crystal; space group; case; theory; remark; result
SrPTe3; P2_1/c; V_{Sr}; r2SCAN+rVV10 with HSE06 band edges; further charges may be stable; "transition level above valence band (0/-1) 0.66 eV; transition level below conduction band (0/-1) 1.19 eV; transition level above valence band (-1/-2) 0.69 eV; transition level below conduction band (-1/-2) 1.16 eV"
CdZn4Te4S; Imm2; F_{S}; r2SCAN+rVV10 with HSE06 band edges; -; "transition level above valence band (+1/-1) 1.13 eV; transition level below conduction band (+1/-1) 0.88 eV"
BaSc2Si3O10; P2_1/m; Zr_{Sc}; DD-RSH-CAM; -; "transition level above valence band (+1/0) 6.86 eV; transition level below conduction band (+1/0) 1.91 eV; transition level above valence band (0/-1) 7.76 eV; transition level below conduction band (0/-1) 1.01 eV"
Ba2YAlSe5; P-1; V_{Al}; HSE06 hybrid DFT; -; "transition level above valence band (+1/-1) 1.01 eV; transition level below conduction band (+1/-1) 1.52 eV; transition level above valence band (-1/-2) 1.75 eV; transition level below conduction band (-1/-2) 0.79 eV; transition level above valence band (-2/-3) 1.87 eV; transition level below conduction band (-2/-3) 0.66 eV"